Calculated properties

According to rev-vdW-DF2, bismuth tribromide in P21/c, no. 14 (uniaxial [010] strain of -1%) has a longest Bi–neighbour distance in the first coordination sphere of 2.896 Å and an average transverse strain of 0.294 %.